S$_3$Sc$_4$Si (I4/mmm), Ge at an interstitial site; r2SCAN meta-GGA; change in total cell magnetisation on addition of one germanium atom: 0.00 μB